Calculated properties

tetragonal MgF2, Si_{Mg} center, μi = μi(pure element) for every species; rev-vdW-DF2 with HSE06 band edges (remark: an unsure finite-size correction; not checked against measurements); formation energy with Fermi level in mid gap 3.11 eV; most stable charge with Fermi level in mid gap 2 e
Co(NO)(ads) on CoSi2(110) with Co/Si termination; r2SCAN+rVV10//rev-vdW-DF2 (remark: the same calculation in rev-vdW-DF2 missed its lab check); formation energy (against Co(s), NH3(g), H2O(g) and H2(g)) 1.70 eV